Computed values

crystal & system & theory & remark & migration barrier of the Zn interstitial or interstitialcy (along [-101]) [eV] & migration barrier of the Zn interstitial or interstitialcy (along [1-21]) [eV] \\
\hline
Zn diffusion along the coincidence interface of Cu(111) with Ti(0001) & 4:3 surface unit cells, twist angle 30°, in-plane strain in Ti of -0.6% and -0.6% & r2SCAN & this method missed its lab check; an idealized interface; may depend on the cell's width & 0.56 & 0.56 \\